DFT results

reaction AlH3(N(CH3)3)* → AlH2(N(CH3)3)* + H* on Rh(111) precovered with 2.5 Me-amd per nm², 1.57 nm² cell, Me-amd: N,N'-dimethylacetamidinate / harmonic transition-state theory on RPBE//rev-vdW-DF2 (remark: it may split as it lands; may be too fast, as any rise to the separated fragments isn't counted) / log10 of the forward rate constant in s⁻¹ (200 °C): 12.1 / log10 of the forward rate constant in s⁻¹ (300 °C): 12.2 / log10 of the forward rate constant in s⁻¹ (400 °C): 12.3
reaction Ir(acac)(CO)2* + O* → Ir(CH3C(O)CC(CH3)O)(CO)2* + OH* on Ir(111) precovered with 7.4 O per nm², 1.61 nm² cell, acac: acetylacetonate / harmonic transition-state theory on r²SCAN+rVV10//rev-vdW-DF2 (remark: the same calculation in rev-vdW-DF2 missed its lab check on clean surfaces' barriers; the barrier may be far too high, as the path may not begin at the reactant's lowest pose; may be too fast, as any rise to the separated fragments isn't counted) / log10 of the forward rate constant in s⁻¹ (200 °C, per site at unit coverages): -8.2 / log10 of the forward rate constant in s⁻¹ (300 °C, per site at unit coverages): -4.7 / log10 of the forward rate constant in s⁻¹ (400 °C, per site at unit coverages): -2.3